Calculated properties

## Li2CaPbF8 in I-4
r²SCAN results
electron density of states mass: 1.2 m_e
effective density of conduction states at 300 K: 3.2e+19 per cm³
hole mass: 8.6 m_e
hole density of states mass: 19 m_e
effective density of valence states at 300 K: 2e+21 per cm³
distance to the next valence band: 0.00 eV

## Tl3TmY2S6 in C2/m
r²SCAN+rVV10 results
electron density of states mass: 2.0 m_e
effective density of conduction states at 300 K: 7.1e+19 per cm³
distance to the next conduction band: 0.19 eV
hole mass: 0.36 m_e
hole density of states mass: 0.41 m_e
effective density of valence states at 300 K: 6.6e+18 per cm³

## Li2CdUCl8 in P2/m
r²SCAN+U results
electron density of states mass: 8.6 m_e
effective density of conduction states at 300 K: 6.3e+20 per cm³
distance to the next conduction band of its spin: 0.00 eV
distance to the conduction bottom of the other spin: 0.91 eV
hole mass: 23 m_e
hole density of states mass: 8.9 m_e

## olivine LiInGeO4
r²SCAN results
electron density of states mass: 0.34 m_e
effective density of conduction states at 300 K: 5e+18 per cm³
distance to the next conduction band: 1.71 eV
hole mass: 2.4 m_e
hole density of states mass: 4.6 m_e
effective density of valence states at 300 K: 2.5e+20 per cm³

## Rb2Na4Be2O5 in P4_2/mnm
r²SCAN results
electron density of states mass: 0.42 m_e
effective density of conduction states at 300 K: 6.9e+18 per cm³
distance to the next conduction band: 1.31 eV
hole mass: 16 m_e
hole density of states mass: 14 m_e
effective density of valence states at 300 K: 1.3e+21 per cm³

## Na3NdAc2Se6 in C2/m
r²SCAN+rVV10 results
electron density of states mass: 1.1 m_e
effective density of conduction states at 300 K: 2.7e+19 per cm³
distance to the next conduction band: 0.45 eV
hole mass: 1.4 m_e
hole density of states mass: 3.5 m_e
effective density of valence states at 300 K: 1.6e+20 per cm³

## CCl3F in Pbca
r²SCAN+rVV10 results
electron density of states mass: 5.8 m_e
effective density of conduction states at 300 K: 3.5e+20 per cm³
distance to the next conduction band: 0.00 eV
hole mass: 4.0 m_e
hole density of states mass: 8.8 m_e
effective density of valence states at 300 K: 6.6e+20 per cm³

## TiAtCl2 in Amm2
r²SCAN+U+rVV10 results
electron density of states mass: 15 m_e
effective density of conduction states at 300 K: 1.4e+21 per cm³
distance to the next conduction band of its spin: 0.00 eV
hole mass: 3.0 m_e
hole density of states mass: 5.2 m_e
effective density of valence states at 300 K: 3e+20 per cm³

## BaS3 in P2_12_12
r²SCAN+rVV10 results
electron density of states mass: 0.64 m_e
effective density of conduction states at 300 K: 1.3e+19 per cm³
distance to the next conduction band: 0.22 eV
hole mass: 2.0 m_e
hole density of states mass: 4.2 m_e
effective density of valence states at 300 K: 2.1e+20 per cm³

## CsV(SO4)2 in R-3
r²SCAN+U results
electron density of states mass: 4.1 m_e
effective density of conduction states at 300 K: 2.1e+20 per cm³
distance to the next conduction band of its spin: 2.02 eV
distance to the conduction bottom of the other spin: 1.29 eV
hole mass: 5.7 m_e
hole density of states mass: 8.8 m_e

## C32H28N2O6S2 in P-1
r²SCAN+rVV10 results
electron density of states mass: 7.8 m_e
effective density of conduction states at 300 K: 5.5e+20 per cm³
distance to the next conduction band: 0.09 eV
hole mass: 5.1 m_e
hole density of states mass: 6.3 m_e
effective density of valence states at 300 K: 4e+20 per cm³

## Ba2LuUO6 in I4/m
r²SCAN+U results
electron density of states mass: 7.4 m_e
effective density of conduction states at 300 K: 5.1e+20 per cm³
distance to the next conduction band of its spin: 0.02 eV
hole density of states mass: 36 m_e
effective density of valence states at 300 K: 5.3e+21 per cm³
distance to the next valence band of its spin: 1.10 eV